DFT results

Compound & Symmetry & Theory & Remark & Result \\
\hline
Rb2TiI6 & P-3m1 & HSE06 & - & calculated direct band gap 1.68 eV \\
SbBS3 & P213 & HSE06 & - & calculated band gap Eg 2.91 eV \\
BaVF6 & P-1 & r2SCAN+U & the magnetic order is undecided & largest local moment 0.77 μB; magnetization 0.10 T; ferromagnetic stabilization energy relative to the lowest competing magnetic order 0.0 meV per magnetic atom \\
K3Cr4F12 & Im-3m & r2SCAN & - & largest local moment 3.07 μB; magnetization 0.65 T; magnitude of the spin polarization at the Fermi level 100 %; ferromagnetic stabilization energy relative to the lowest competing magnetic order 19 meV per magnetic atom \\
TlOH & R-3m & HSE06 & - & calculated direct band gap 1.49 eV \\
Pb5I2F8 & R3m & HSE06 & - & calculated direct band gap 4.28 eV \\
BaPb2I6 & R-3m & HSE06+D3 & - & calculated band gap Eg 2.88 eV \\
H4POCl & Cm & r2SCAN+D4 & - & density 1.55 g/cm³; signed distance to the hull of all other phases (positive above) 130 meV atom⁻¹ \\